Simulation summary

Task: estimate the scalar-relativistic ωB97M-V result for the Fe + As system (two neutral atoms in free space) (lowest state found, referenced to the free atoms) (remark: not checked against measurements).
Answer: interaction energy (1.2 Å apart) 38.84 eV, interaction energy (1.3 Å apart) 23.96 eV, interaction energy (1.4 Å apart) 14.32 eV, interaction energy (1.5 Å apart) 8.253 eV, interaction energy (1.6 Å apart) 4.437 eV and interaction energy (1.8 Å apart) 0.524 eV

Task: estimate the GGA-PBEsol result for rocksalt MgO (pseudomorphic (001) layer on VN, I4/mmm symmetry) (remark: not checked against measurements).
Answer: lowest zone-center optical phonon (16-atom cell, no LO-TO splitting) 267 cm-1 and highest zone-center optical phonon (16-atom cell, no LO-TO splitting) 609 cm-1

Q: What does PBE0-D3(BJ)/SMD//B3LYP-D4 give for the aqueous cleavage of the Si-Ge bond of Si(OSiH3)3-GeH3 (a cluster model of SiGe under its native oxide) by HF (3 additional explicit water molecules, 1 M etchant, associative mechanism) (remark: this method missed its lab check; a structure keeps a stray imaginary mode)?
A: The Gibbs energy of the second intermediate relative to the separated reactants (with the bond broken and a new group on the center, 25 °C) is 43.0 kJ/mol.

Q: What does r2SCAN+rVV10 give for rock salt-type AlN:Ga (33.3% of cations) (zero pressure, one Al₃₂Ga₁₆N₄₈ SQS) (remark: this method missed its lab check)?
A: The energy relative to the wurtzite phase is 539.8 meV per formula unit.